Simulation summary

CrPSe3S [C2/m] by HSE06 hybrid DFT -> calculated layer band gap 1.62 eV
hexagonal La2O3, Ge_La-V_La pair by PBE0 (remark: the host may rearrange around Ge_La–v_La(0); Ge_La–v_La can rearrange into a lower defect; the host may rearrange around v_La(-1)) -> binding energy (positive if they attract) (Ge_La(+1) + v_La(-1) → Ge_La–v_La(0)) 0.41 eV
GaSb, F migration by the interstitial mechanism, zinc-blende, charge -1 by HSE06 hybrid DFT (remark: not checked against measurements) -> migration barrier (in all three dimensions) 0.67 eV
Cu1 F3 O2(10-2) surface [No. 10], top layer a half layer of Cu, then OF, from the bulk band edges by HSE06 hybrid DFT -> ionization energy 8.96 eV
ferroelectric orthorhombic HfO2, Al_Hf-Y_Hf pair by HSE06 hybrid DFT (remark: the host may rearrange around Al_Hf–Y_Hf(+1)) -> net spin moment (charge +1) 1 μB
Cd1 Cl1 S2 Sb1 [No. 62], Cl_S center, on the 4c site with fractional coordinates (0.24, 0.25, 0.33) by DD-RSH-CAM -> transition level above valence band (+1/-1) 2.21 eV, transition level below conduction band (+1/-1) 0.44 eV
Mo3 W1(101) surface [No. 71], top layer Mo, then Mo and W by r2SCAN meta-GGA -> work function 3.76 eV
Fe1.75Ga0.25O3 [No. 167], disordered solid solution by r2SCAN+U -> mixing energy 7.8 meV/atom, interaction parameter 0.177 eV per shared site, density 5.37 g/cm³, volume above Vegard's law 0.2 %
Ca5 Se4 Te1(310) surface [No. 87], top layer Ca, then Ca3TeSe4 by r2SCAN+rVV10 -> surface energy 0.53 J/m2
La2 Mg1 Ni1 O6 [No. 148], La_Mg center, growth conditions giving the lowest defect formation energy by r2SCAN with HSE06 band edges (remark: further charges may be stable) -> formation energy with Fermi level in mid gap 2.81 eV
wurtzite GaN [P63mc], Fe on Ga's site next to S on N's site by HSE06 hybrid DFT -> binding energy (positive if they attract) (Fermi level at the valence band's top) 0.10 eV, binding energy (positive if they attract) (Fermi level at mid-gap) 0.10 eV, binding energy (positive if they attract) (Fermi level at the conduction band's bottom) 0.97 eV, binding energy (positive if they attract) (between neutral defects) 1.42 eV
B1 Bi1 S4 Sn1 [No. 4], V_S center, Wyck. 2a, frac. coords. 0.1 0.48 0.92 by r2SCAN+rVV10 with HSE06 band edges (remark: further charges may be stable) -> unpaired electrons (charge +2) 0.00, unpaired electrons (charge +1) 1, unpaired electrons (charge 0) 0.00